First-principles data

MS1 run on SiGe₇N₁₆ (space group R3̄) (remark: doubtful: it includes the strain energy of another functional's geometry) finished: enthalpy of mixing ΔH_mix from the Pa3̄ end members SiN₂ and GeN₂ = 6.798 meV atom⁻¹
RPA@r²SCAN run on SiGeN₄ (space group P2₁/c) finished: enthalpy of mixing ΔH_mix from the Pa3̄ end members SiN₂ and GeN₂ = 14.63 meV atom⁻¹